Calculated properties

CaIr2Ge2 (I4/mmm, no. 139), neutral V_Ca center, 25-atom cell, from the pure elements
functional: r2SCAN+SOC
remark: doubtful: it includes the strain energy of another functional's geometry
E_f: 3.39 eV

MgCu2P2O8 (P1, no. 1), neutral P_i center, 26-atom cell, from the pure elements
functional: GGA-PBEsol
E_f: 1.72 eV

ScZrBi (I4/mmm, no. 139), neutral Bi_i center, 30-atom cell, from the pure elements
functional: PET-OMat-S (machine-learned potential)
E_f: 2.84 eV

ScRhCoIn (F-43m, no. 216), neutral Sc_Rh center, 32-atom cell, from the pure elements
functional: PET-OMat-S (machine-learned potential)
E_f: 1.89 eV

Zr2Ru3In (P4/mmm, no. 123), neutral C_i center, 24-atom cell, from the pure elements
functional: SCAN+rVV10
remark: doubtful: it includes the strain energy of another functional's geometry
E_f: 0.86 eV

Si5C3 (P3m1, no. 156), neutral C_Si center (site 5 of 5), 32-atom cell, Si-rich
functional: GGA-PBEsol
E_f: 3.04 eV

YScAlInN4 (P2/m), neutral Sc vacancy, 32-atom cell, from the pure elements
functional: MACE-MPA-0+D3(BJ) (machine-learned potential)
E_f: 6.57 eV

MgSc3Pd12 (P4/mmm), neutral Mg-on-Pd antisite (site 1 of 5), 32-atom cell, from the pure elements
functional: GGA-PBEsol
E_f: 0.05 eV

CsRb2Au3As2 (R-3m, no. 166), neutral V_Cs center, 32-atom cell, from the pure elements
functional: GGA-PBEsol
E_f: 1.99 eV

La2PdCu3Ge4 (P-4m2, no. 115), neutral Pd_Cu center (5-fold site), 30-atom cell, from the pure elements
functional: BEEF-vdW
remark: doubtful: it includes the strain energy of another functional's geometry
E_f: -0.64 eV

FrSrF3 (Pm-3m), neutral F vacancy, 35-atom cell, from the pure elements
functional: HSE
remark: doubtful: it includes the strain energy of another functional's geometry
E_f: 6.38 eV

ordered Cd0.2Hg0.8Te (I-4, no. 82), neutral Te_i center, 30-atom cell, from the pure elements
functional: HSE
remark: doubtful: it includes the strain energy of another functional's geometry
E_f: 1.60 eV

Hf6RuAl2 (P-62m, no. 189), neutral V_Hf center (13-fold site), 27-atom cell, from the pure elements
functional: GGA-PBEsol
E_f: 3.12 eV

YWO4 (Cmmm), neutral O vacancy (4-fold site), 24-atom cell, from the pure elements
functional: GGA-PBEsol
remark: doubtful: the cell isn't fully relaxed
E_f: 4.08 eV

MgGeNb2O8 (Cm, no. 8), neutral V_O center (site 2 of 8), 36-atom cell, from the pure elements
functional: mBEEF
remark: doubtful: it includes the strain energy of another functional's geometry
E_f: 5.42 eV

Pt5Zn6 (Immm, no. 71), neutral O_i center, 33-atom cell, Zn-rich
functional: HSE
remark: doubtful: it includes the strain energy of another functional's geometry
E_f: 0.15 eV